First-principles data

Q: What does transition-state theory on optB88-vdW//r2SCAN+rVV10 give for Mo(CO)6 adsorbed on a full inhibitor layer of hexafluoroacetylacetone (enol) (bound by Hhfac → C5HO2F6* + ½ H2; 2.6 per nm²), less one molecule per cell, on clean (110) facet of Mo (1.54 nm² cell) (remark: not checked against measurements; with estimated vibrations)?
A: The activation energy of non-dissociative desorption at 250 °C (Arrhenius) is 1.05 eV, the log10 of the first-order rate constant for molecular desorption in s⁻¹ at 150 °C is 6.5, the log10 of the first-order rate constant for molecular desorption in s⁻¹ at 250 °C is 9.0 and the log10 of the first-order rate constant for molecular desorption in s⁻¹ at 350 °C is 10.6.

Q: What does transition-state theory on optB88-vdW//r2SCAN+rVV10 give for bis(ethylcyclopentadienyl)ruthenium adsorbed on a full inhibitor layer of chlorotrimethylsilane (bound by SiMe3Cl → SiC3H9* + Cl*; 2.2 per nm²) on clean (100)-oriented TiN surface (1.78 nm² cell) (remark: not checked against measurements; with estimated vibrations)?
A: The activation energy of non-dissociative desorption at 250 °C (Arrhenius) is 0.89 eV, the log10 of the first-order rate constant for molecular desorption in s⁻¹ at 150 °C is 7.7, the log10 of the first-order rate constant for molecular desorption in s⁻¹ at 250 °C is 9.7 and the log10 of the first-order rate constant for molecular desorption in s⁻¹ at 350 °C is 11.1.

Task: estimate the transition-state theory on optB88-vdW//r2SCAN+rVV10 result for HfCl4 adsorbed on a full inhibitor layer of bis(dimethylamino)dimethylsilane (bound by SiMe2(NMe2)2 + H* → SiC4H12N* + C2H7N; 1.4 per nm²) on model native oxide of Cu: Cu2O(100), bridging OH coverage 5.6 per nm² (1.43 nm² cell) (remark: not checked against measurements; with estimated vibrations).
Answer: activation energy of non-dissociative desorption at 250 °C (Arrhenius) 1.45 eV, log10 of the first-order rate constant for molecular desorption in s⁻¹ at 150 °C 0.3, log10 of the first-order rate constant for molecular desorption in s⁻¹ at 250 °C 3.6 and log10 of the first-order rate constant for molecular desorption in s⁻¹ at 350 °C 5.8

Task: estimate the transition-state theory on optB88-vdW//r2SCAN+rVV10 result for tetrakis(dimethylamido)molybdenum adsorbed on clean (0001) facet of Co (0.84 nm² cell) (remark: not checked against measurements; crowded by its periodic images).
Answer: activation energy of non-dissociative desorption at 250 °C (Arrhenius) 2.62 eV, log10 of the first-order rate constant for molecular desorption in s⁻¹ at 150 °C -8.7, log10 of the first-order rate constant for molecular desorption in s⁻¹ at 250 °C -2.7, log10 of the first-order rate constant for molecular desorption in s⁻¹ at 350 °C 1.3 and log10 of the first-order rate constant for molecular desorption in s⁻¹ at 450 °C 4.2

Task: estimate the transition-state theory on rev-vdW-DF2//r2SCAN+rVV10 result for MoF6 adsorbed on a full inhibitor layer of acetylacetone (enol) (bound by Hacac → C5H7O2* + ½ H2; 2.7 per nm²) on bare W(110) (1.48 nm² cell) (remark: not checked against measurements; each molecule is taken to wait as the bound ion; it binds more strongly between the inhibitors; the adsorbed precursor is ionized, so this holds only at about one per cell; with estimated vibrations).
Answer: activation energy of non-dissociative desorption at 400 °C (Arrhenius) 0.98 eV, log10 of the first-order rate constant for molecular desorption in s⁻¹ at 250 °C 5.8, log10 of the first-order rate constant for molecular desorption in s⁻¹ at 400 °C 8.0 and log10 of the first-order rate constant for molecular desorption in s⁻¹ at 550 °C 9.3

Q: What does transition-state theory on HSE06-D3(BJ)//r2SCAN+rVV10 give for RuO4 adsorbed on amorphous Si3N4 with 4.3×10¹⁴ cm⁻² NH2 and 4.3×10¹⁴ cm⁻² NH (1.16 nm² cell) (remark: not checked against measurements; an electron probably moves on adsorption; its electronic state is in doubt; one patch of a glass that a learned potential made; the slab has a lower form)?
A: The activation energy of non-dissociative desorption at 250 °C (Arrhenius) is 0.67 eV, the log10 of the first-order rate constant for molecular desorption in s⁻¹ at 150 °C is 9.8, the log10 of the first-order rate constant for molecular desorption in s⁻¹ at 250 °C is 11.4, the log10 of the first-order rate constant for molecular desorption in s⁻¹ at 350 °C is 12.4 and the log10 of the first-order rate constant for molecular desorption in s⁻¹ at 450 °C is 13.1.

Q: What does transition-state theory on HSE06-D3(BJ)//r2SCAN+rVV10 give for H2O adsorbed on a full inhibitor layer of trimethoxy(propyl)silane (bound by Si(nPr)(OMe)3 + H* → SiC5H13O2* + CH4O; 1.6 per nm²) on amorphous Ta2O5 with 4.7 OH per 100 Å² of surface (1.27 nm² cell) (remark: r2SCAN+rVV10 missed its lab check on layers' densities and losses; one patch of a glass that a learned potential made; the slab has a lower form)?
A: The activation energy of non-dissociative desorption at 250 °C (Arrhenius) is 0.41 eV, the log10 of the first-order rate constant for molecular desorption in s⁻¹ at 150 °C is 10.5, the log10 of the first-order rate constant for molecular desorption in s⁻¹ at 250 °C is 11.5, the log10 of the first-order rate constant for molecular desorption in s⁻¹ at 350 °C is 12.1 and the log10 of the first-order rate constant for molecular desorption in s⁻¹ at 450 °C is 12.6.

Q: What does transition-state theory on ωB97M-V//r2SCAN+rVV10 give for HfI4 adsorbed on a full inhibitor layer of acetic acid (bound by AcOH + OH* → C2H3O2* + H2O; 6.7 per nm²) on amorphous HfO2 with 6.7 OH per 100 Å² of surface (1.19 nm² cell) (remark: not checked against measurements; one patch of a glass that a learned potential made; with estimated vibrations)?
A: The activation energy of non-dissociative desorption at 250 °C (Arrhenius) is 1.80 eV, the log10 of the first-order rate constant for molecular desorption in s⁻¹ at 150 °C is -2.2, the log10 of the first-order rate constant for molecular desorption in s⁻¹ at 250 °C is 1.9 and the log10 of the first-order rate constant for molecular desorption in s⁻¹ at 350 °C is 4.6.

Q: What does transition-state theory on optB88-vdW//r2SCAN+rVV10 give for (1,3-cyclohexadiene)(p-cymene)ruthenium adsorbed on amorphous SiO2 with 4.1 OH per 100 Å² of surface (1.45 nm² cell) (remark: not checked against measurements; one patch of a glass that a learned potential made; the slab has a lower form)?
A: The activation energy of non-dissociative desorption at 250 °C (Arrhenius) is 1.43 eV, the log10 of the first-order rate constant for molecular desorption in s⁻¹ at 150 °C is 2.0, the log10 of the first-order rate constant for molecular desorption in s⁻¹ at 250 °C is 5.2, the log10 of the first-order rate constant for molecular desorption in s⁻¹ at 350 °C is 7.4 and the log10 of the first-order rate constant for molecular desorption in s⁻¹ at 450 °C is 9.0.

Task: estimate the transition-state theory on rev-vdW-DF2//r2SCAN+rVV10 result for bis(ethylcyclopentadienyl)ruthenium adsorbed on a full inhibitor layer of iodoethane (bound by EtI → C2H4* + I* + ½ H2; 2.5 per nm²), less one molecule per cell, on clean (0001) facet of Ru (1.57 nm² cell) (remark: not checked against measurements; with estimated vibrations).
Answer: activation energy of non-dissociative desorption at 250 °C (Arrhenius) 1.24 eV, log10 of the first-order rate constant for molecular desorption in s⁻¹ at 150 °C 3.7, log10 of the first-order rate constant for molecular desorption in s⁻¹ at 250 °C 6.5 and log10 of the first-order rate constant for molecular desorption in s⁻¹ at 350 °C 8.4

Task: estimate the transition-state theory on HSE06-D3(BJ)//r2SCAN+rVV10 result for bis(ethylbenzene)molybdenum adsorbed on a full inhibitor layer of aniline (bound by aniline + OH* → C6H6N* + H2O; 4.5 per nm²) on amorphous Al2O3 with 7.2 OH per 100 Å² of surface (1.11 nm² cell) (remark: not checked against measurements; crowded by its periodic images; one patch of a glass that a learned potential made; the slab has a lower form; with estimated vibrations).
Answer: activation energy of non-dissociative desorption at 250 °C (Arrhenius) 0.70 eV, log10 of the first-order rate constant for molecular desorption in s⁻¹ at 150 °C 10.0, log10 of the first-order rate constant for molecular desorption in s⁻¹ at 250 °C 11.7 and log10 of the first-order rate constant for molecular desorption in s⁻¹ at 350 °C 12.7

Q: What does transition-state theory on optB88-vdW//r2SCAN+rVV10 give for MoCl5 adsorbed on bare TiC(100) (1.21 nm² cell) (remark: not checked against measurements)?
A: The activation energy of non-dissociative desorption at 250 °C (Arrhenius) is 4.03 eV, the log10 of the first-order rate constant for molecular desorption in s⁻¹ at 150 °C is -28.6, the log10 of the first-order rate constant for molecular desorption in s⁻¹ at 250 °C is -19.4, the log10 of the first-order rate constant for molecular desorption in s⁻¹ at 350 °C is -13.2 and the log10 of the first-order rate constant for molecular desorption in s⁻¹ at 450 °C is -8.7.

Task: estimate the transition-state theory on r2SCAN+rVV10 result for tetrakis(dimethylamido)hafnium adsorbed on a full inhibitor layer of trimethoxy(propyl)silane (bound by Si(nPr)(OMe)3 + H* → SiC5H13O2* + CH4O; 2.0 per nm²), less one molecule per cell, on amorphous TiO2 with 4.1 OH per 100 Å² of surface (1.46 nm² cell) (remark: not checked against measurements; one patch of a glass that a learned potential made; with estimated vibrations).
Answer: activation energy of non-dissociative desorption at 250 °C (Arrhenius) 0.80 eV, log10 of the pre-exponential factor for molecular desorption in s⁻¹ at 250 °C 19.1, log10 of the first-order rate constant for molecular desorption in s⁻¹ at 150 °C 9.5, log10 of the first-order rate constant for molecular desorption in s⁻¹ at 250 °C 11.4 and log10 of the first-order rate constant for molecular desorption in s⁻¹ at 350 °C 12.6

Task: estimate the transition-state theory on optB88-vdW//r2SCAN+rVV10 result for RuO4 adsorbed on a-Si2N2O with NH2, OH and NH surface densities of 1.7, 3.4 and 3.4 nm⁻² (1.18 nm² cell) (remark: not checked against measurements; an electron probably moves on adsorption; one patch of a glass that a learned potential made; the slab has a lower form).
Answer: activation energy of non-dissociative desorption at 250 °C (Arrhenius) 0.46 eV, log10 of the first-order rate constant for molecular desorption in s⁻¹ at 150 °C 9.8, log10 of the first-order rate constant for molecular desorption in s⁻¹ at 250 °C 10.9, log10 of the first-order rate constant for molecular desorption in s⁻¹ at 350 °C 11.5 and log10 of the first-order rate constant for molecular desorption in s⁻¹ at 450 °C 12.0

Task: estimate the transition-state theory on r2SCAN+rVV10 result for H2O adsorbed on a full inhibitor layer of butylphosphonic acid (bound by BuPO3H2 + OH* → PC4H10O3* + H2O; 4.5 per nm²) on monoclinic ZrO2(-111), hydroxylated (4.5 bridging OH per nm²) (1.33 nm² cell) (remark: this method missed its lab check on layers' densities and losses; the reference surface relaxed to a lower form).
Answer: activation energy of non-dissociative desorption at 250 °C (Arrhenius) 0.32 eV, log10 of the pre-exponential factor for molecular desorption in s⁻¹ at 250 °C 14.9, log10 of the first-order rate constant for molecular desorption in s⁻¹ at 150 °C 11.0, log10 of the first-order rate constant for molecular desorption in s⁻¹ at 250 °C 11.8, log10 of the first-order rate constant for molecular desorption in s⁻¹ at 350 °C 12.3 and log10 of the first-order rate constant for molecular desorption in s⁻¹ at 450 °C 12.6

Q: What does transition-state theory on r2SCAN+rVV10 give for bis(ethylcyclopentadienyl)ruthenium adsorbed on a full inhibitor layer of ethanethiol (bound by EtSH → C2H5S* + ½ H2; 6.1 per nm²), less one molecule per cell, on bare Cu(111) (1.48 nm² cell) (remark: not checked against measurements; with estimated vibrations)?
A: The activation energy of non-dissociative desorption at 250 °C (Arrhenius) is 0.67 eV, the log10 of the pre-exponential factor for molecular desorption in s⁻¹ at 250 °C is 18.2, the log10 of the first-order rate constant for molecular desorption in s⁻¹ at 150 °C is 10.2, the log10 of the first-order rate constant for molecular desorption in s⁻¹ at 250 °C is 11.8 and the log10 of the first-order rate constant for molecular desorption in s⁻¹ at 350 °C is 12.8.

Task: estimate the transition-state theory on optB88-vdW//r2SCAN+rVV10 result for tricarbonyl(trimethylenemethane)ruthenium adsorbed on a full inhibitor layer of (dimethylamino)trimethylsilane (bound by SiMe3(NMe2) → SiC5H14N* + ½ H2; 0.9 per nm²) on bare NiSi(010), in the setting Pnma, whose b is the shortest axis (1.13 nm² cell) (remark: not checked against measurements; the slab has a lower form; with estimated vibrations).
Answer: activation energy of non-dissociative desorption at 250 °C (Arrhenius) 0.88 eV, log10 of the first-order rate constant for molecular desorption in s⁻¹ at 150 °C 9.2, log10 of the first-order rate constant for molecular desorption in s⁻¹ at 250 °C 11.2 and log10 of the first-order rate constant for molecular desorption in s⁻¹ at 350 °C 12.6